hydroxyl-covered monoclinic HfO2(-111) with OH densities of 2.3 nm⁻² (terminal) and 2.3 nm⁻² (bridging), C atom (bonded to H and 2 C, and to Hf of the surface) of intact adsorbed MgCp2, coverage 0.76 per nm²; HSE06 ΔSCF on r2SCAN+rVV10 geometries (remark: not checked against measurements; partly dissociated, with a bond stretched by over 18%); C 1s binding energy shift relative to C bonded to H, 2 C and Mg in gas-phase MgCp2 -1.52 eV
ruthenium deposition on the (0001) face of ruthenium by thermal ALD with successive exposures to Ru(2,4-dimethylpentadienyl)(EtCp) and H2, doses: 10 Pa for 2 s then 100 Pa for 10 s, with 5 s purges, dmpd: 2,4-dimethylpentadienyl; a mean-field microkinetic model on RPBE//rev-vdW-DF2 (worse than guessing on published processes) (remark: this model missed its lab check; the model has no sink for the precursor's carbon, so any that stays limits growth; no growth of Ru; that may be false, as this functional puts deposition too far uphill); net Ru growth per cycle at 100 °C 0.00 atoms/nm²; net Ru growth per cycle at 200 °C 0.00 atoms/nm²; net Ru growth per cycle at 300 °C 0.00 atoms/nm²; net Ru growth per cycle at 400 °C 0.00 atoms/nm²
Si:Te (Fd-3m, 3.12 at.% substitutional, N_Te = 1.5×10²¹ cm⁻³), periodic array of neutral dopants, at the undoped r2SCAN lattice, no spin-orbit coupling; LAK on r2SCAN geometries (remark: not checked against measurements); EF − EC (undoped host with the same number of electrons in jellium) 0.508 eV
Ti–O bond rupture upon HF2⁻ attack on the Ti-silicate model compound Ti(OH)3-OSi(OH)3 in aqueous media, 3 further explicit waters, etchant at 1 mol/L, a path on which the metal first binds the new group; LC-ωPBE-D3(BJ)/SMD//B3LYP-D4 (remark: this method missed its lab check; the metal has fewer neighbors than in many solids, so may react far more easily than its film; the metal may hold too few waters; ωB97M-V's barriers on metals are below measured ones; forms with a further bridge, which can be much lower, were left out); activation free energy at 25 °C (largest rise from the reactants or any earlier minimum) 49.4 kJ/mol; lg(k/s⁻¹) per bond from Eyring theory at 25 °C and c(etchant) = 1 mol/L 4.1
splitting of a free BCl3(AsH3) molecule into neutral BCl2(AsH3) and Cl fragments; B2GP-PLYP-D3(BJ)//ωB97X-D3(BJ) (remark: not checked against measurements); bond dissociation energy at 0 K 4.58 eV
an N dangling bond (backed by three Ga) near the interface of SiO2 on the polar faces of Al0.25Ga0.75N, 1.0 Å into the Al0.25Ga0.75N from interface 2, the N face, (000-1), of Al0.25Ga0.75N against SiO2, total charge 0, reaction: N• + H2 → N-H + H; r2SCAN+rVV10 (remark: one path at one site in one model; not checked against measurements); forward activation energy 0.37 eV; reverse activation energy 0.87 eV; ΔE_rxn -0.51 eV
MgO (magnesium oxide) (#225), V_Mg defect, charge -1, spin 1/2, about C4v symmetry, nucleus: O with 5 Mg at 1.99 to 2.06 Å, 3.06 Å from the atom with the most spin, mean of 4 alike; HSE06 (remark: HSE06, which gave the structure, may spread the hole too far); ¹⁷O HFC principal value Aii (lowest in magnitude) 2.25 MHz; intermediate-magnitude principal value of the ¹⁷O hyperfine tensor 2.26 MHz; principal component of A(¹⁷O) with the largest absolute value -13.3 MHz; core contribution to the ¹⁷O Fermi contact term 4.20 MHz
3C-silicon carbide (#216), C-vacancy-assisted migration of C-site B, path: the lowest for long-range travel, charge +1; HSE06 (remark: not checked against measurements); activation barrier for hopping 5.52 eV; migration volume ΔVm = ∂Em/∂P 3.3 Å3; lowest slope of migration energy vs. tensile biaxial strain in the (001) plane among hop orientations -245 meV/%; highest slope of migration energy vs. tensile biaxial strain in the (001) plane among hop orientations 298 meV/%; smallest signed change in migration barrier per unit tensile strain over all orientations, uniaxial stress along [110] -200 meV/%; max. dE_m/dε over orientations (uniaxial stress ∥ [110], tensile ε > 0) 174 meV/%
low-density a-InGaZnO4 (ρ = 5.24 g/cm³), mean spectrum of 8 random O atoms, defect-free, quenched sample 2, 1 eV broadening, energy scale calibrated to ZnO's measured peak; r2SCAN with a full core hole (remark: such values missed their lab check; a learned potential made the glass); photon energy at which the O K-edge absorption cross section first reaches 0.25 Mb 532.22 eV; O K-edge XAS centroid (528–548 eV) 538.53 eV; photon energy hν of the single maximum in the O K-edge photoabsorption cross-section 534.8 eV
NiSi(010) (clean surface, Pnma indexing, b = shortest axis), C atom (in C4H10Al; bonded to 3 H and C; one of 2 alike) of reacted AlEt3 (split into C4H10Al (on Ni) and C2H5 (on Si)), coverage 0.89 per nm²; r2SCAN on r2SCAN+rVV10 geometries (remark: the thin slab distorts; the surface is metastable, as it has a lower form; other products may be lower); net Bader charge of the carbon atom in the ground state 0.05 e; atoms-in-molecules (AIM) charge on C with the core vacancy present and its charge counted -1.07 e; adsorbate's uptake of Bader electrons in response to core ionisation (overstates the charge transfer) 0.43; range (max − min) of C 1s shifts over like atoms in the initial-state approximation 0.33 eV
silanol-terminated SiO2(101) in the α-cristobalite structure, αOH = 4.9 OH/nm² (single silanols only), reaction O-WF5* + ZnEt2 → O-WEtF4* + ZnEtF (ligand swap with a co-reactant; following O-H* + WF6 → O-WF5* + HF; the grafted W is bonded to one O of the surface), 1.63 nm² cell; transition-state theory on rev-vdW-DF2//r2SCAN+rVV10 (remark: not checked against measurements; a higher saddle may lie on the way; the products lie above the transition state); log10[k(100 °C)/s⁻¹], starting from the adsorbed state 3.1; log10[k(200 °C)/s⁻¹], starting from the adsorbed state 4.9; log10[k(300 °C)/s⁻¹], starting from the adsorbed state 6.0; log10[k(400 °C)/s⁻¹], starting from the adsorbed state 6.9
H-covered Si(100)-p(2×1) with all dimers doubly occupied (one H per dimer Si), surface Si atom (bonded to H and 2 Si, and to C of the adsorbate; 0.1 Å above the adsorbate-free surface's top heavy atom) beside reacted CO2 (inserted into a surface Si-Si bond), coverage 0.85 per nm²; HSE06 ΔSCF on r2SCAN+rVV10 geometries (remark: other products may be lower); EB(Si 2p3/2) (adsorbate-free surface E_vac = 0, calibrated to one experimental line) 104.46 eV; Si 2p3/2 BE shift from the substrate signal 0.55 eV
4-atom Ag cluster on the Cu(100) surface, lowest flat-lying form; r2SCAN+rVV10; minimum Ag-Ag interatomic distance in the cluster 2.78 Å; shortest bond length to surface Cu 2.56 Å; Q_Bader of the cluster -0.23 e; net Hirshfeld spin moment of the cluster 0.0 Bohr magnetons; adhesion energy relative to the free cluster frozen in its supported geometry (positive = bound) 7.96 eV
the reaction Al(N(CH3)2)Cl* → Al(N(CH3)2)* + Cl* on Al/Ir-terminated IrAl(110); harmonic transition-state theory on RPBE//rev-vdW-DF2; base-10 logarithm of the forward reaction rate constant in s⁻¹ at 200 °C 6.5; base-10 logarithm of the forward reaction rate constant in s⁻¹ at 300 °C 7.8; base-10 logarithm of the forward reaction rate constant in s⁻¹ at 400 °C 8.7; log10 of the reverse rate constant in s⁻¹ at 300 °C, per site at unit coverages 10.7
an isolated pair of neutral Co and W atoms, lowest electronic state found, classical scattering by the repulsive part of the potential, by centre-of-mass energy; scalar-relativistic CCSD(T) (remark: not checked against measurements); momentum-transport cross section for collisions at 100 eV 3.89 Å²; momentum-transport cross section for collisions at 300 eV 2.60 Å²
Ta2AlC (P63/mmc), Cu migration by the vacancy mechanism, on Al's site, paired with a vacancy of Al; optB86b-vdW on r2SCAN geometries (remark: the same calculation in r2SCAN missed its lab check); Ea for diffusion at constant cv 0.79 eV
gas-phase reaction NbI5 + H2O → NbI4(OH) + HI; ωB97M-V//PBE0-D3(BJ) (remark: not checked against measurements; the barrier from the reactants' complex may be much higher); Δ‡H (one step, 298 K, from separated reactants) 24.0 kJ/mol; Gibbs free energy of activation at 298 K and 1 bar (one step, relative to separated reactants) 67 kJ/mol; Gibbs free energy of activation at 500 K and 1 bar (one step, relative to separated reactants) 98 kJ/mol; Gibbs free energy of activation at 700 K and 1 bar (one step, relative to separated reactants) 128 kJ/mol
amorphous indium-gallium oxide (1:2 In:Ga), O atom (bonded to 2 In and 1 Ga; 3.95 Å from the defect) at interstitial H (charge -1; as a hydroxyl; nearest metals Ga at 2.5 Å, In at 2.6 Å, Ga at 2.6 Å, In at 2.8 Å and Ga at 2.9 Å); r2SCAN (remark: such values missed their lab check; a learned potential made the glass; metals trap two of the electrons, and in HSE06 such forms are almost never as stable as charge +1; includes a lasting rearrangement of the glass); ¹⁷O NMR quadrupolar coupling parameter C_Q 2.49 MHz; EFG tensor asymmetry 0.71
amorphous In-Ga-Zn-O (In:Ga:Zn = 1:1:4), O atom (bonded to 1 In, 1 Ga and 1 Zn; 2.96 Å from the defect) at an O vacancy holding one H (charge -1; as H on metal; the missing O was bonded to 1 Ga and 3 Zn; nearest metals Ga at 1.7 Å, Zn at 2.0 Å, Zn at 2.5 Å, Zn at 2.6 Å and Zn at 3.3 Å); HSE06 on r2SCAN geometries (remark: such values missed their lab check; a learned potential made the glass; it may ionize in a larger cell; metals trap two of the electrons, and in HSE06 such forms are almost never as stable as charge +1; includes a lasting rearrangement of the glass); ¹⁷O NMR quadrupolar coupling parameter C_Q 5.22 MHz
amorphous In-Ga-Zn-O (In:Ga:Zn = 1:2:1), O atom (of a hydroxyl; neighbours Zn at 2.06 Å (which has 4 O), In at 2.21 Å (5 O), In at 2.37 Å (5 O); H at 0.990 Å; 0.99 Å from the defect) at interstitial H (charge -1; as a hydroxyl; nearest metals Zn at 2.3 Å, Zn at 2.4 Å, Ga at 2.5 Å, In at 2.7 Å and In at 3.0 Å); r2SCAN (remark: such values missed their lab check; a learned potential made the glass; metals trap two of the electrons, and in HSE06 such forms are almost never as stable as charge +1); ¹⁷O NMR quadrupolar coupling parameter C_Q -4.54 MHz; EFG tensor asymmetry 0.58
H-terminated Si(001)-(2×1) with one monolayer of Ge on top, bare only at the reaction site, reaction C2H5* → H* + C2H4(g) (β-hydride elimination; the group's β H atom goes to the Ge atom that bore the alkyl) at the two atoms of one dimer (Ge-C2H5 and Ge-H), 2.36 nm² cell; rev-vdW-DF2//r2SCAN+rVV10 (remark: not checked against measurements); E_rxn to fully separated products 1.40 eV
sapphire (alumina), C_Al-V_Al, charge +3, spin 5/2, about C1 symmetry, nucleus: Al with 6 O at 1.91 to 1.93 Å, part of the defect, 3.69 Å from the atom with the most spin; HSE06 (remark: the isotropic part lacks core polarization); smallest-magnitude principal component of A(²⁷Al) 0.09 MHz; ²⁷Al principal hyperfine constant Aii (middle in magnitude) -0.49 MHz; aluminum-27 A-tensor principal value with the largest magnitude -0.50 MHz
C (carbon) (#227), Sc_C defect, in its lowest form at each charge; HSE06; change in defect formation energy at -1.5% volumetric strain under hydrostatic deformation, charge state 0 570 meV; change in defect formation energy at +1.5% volumetric strain under hydrostatic deformation, charge state 0 -561 meV; change in defect formation energy at -2% biaxial strain in the (001) plane, most favorable orientation, charge state 0 1252 meV; change in defect formation energy at +2% biaxial strain in the (001) plane, most favorable orientation, charge state 0 -1439 meV; formation enthalpy change of the defect in charge state 0 with uniaxial loading along [110] to -1% strain, preferred orientation 204 meV; formation enthalpy change of the defect in charge state 0 with uniaxial loading along [110] to +1% strain, preferred orientation -486 meV
fluorinated ZnO(10-10) in the wurtzite structure, 11.9×10¹⁴ F/cm², ligand transfer F* + SiHCl(CH3)2 → H* + SiFCl(CH3)2, which hands H to a top Zn atom (originally bonded to 4 F and 1 O), 1.34 nm² cell; RPBE//r2SCAN+rVV10 (remark: not checked against measurements; the surface is metastable, as it has a lower form); adsorption energy of the reactant in the initial state, negative when bound 0.48 eV; E_rxn for the most stable form of the surface found, isolated reactants to isolated products -0.50 eV